{"compound": "BaMnP2Se8", "space_group": "P-3, no. 147", "method": "DFT-PBEsol", "highest spin moment of any atom [μ_B]": 2.578}
{"compound": "Hf2Zr2VS10 (hafnium zirconium vanadium sulfide)", "space_group": "C2/m, no. 12", "method": "TASK", "highest spin moment of any atom [μ_B]": 1.313}
{"compound": "AgMnSe2", "space_group": "R3m", "system": "(11-20) surface, 5.5 Å film", "method": "HISS", "remark": "not the ground state", "highest spin moment of any atom [μ_B]": 4.362}
{"compound": "Ba3Mn2WO9", "space_group": "P-3m1", "method": "BEEF-vdW", "highest spin moment of any atom [μ_B]": 3.686}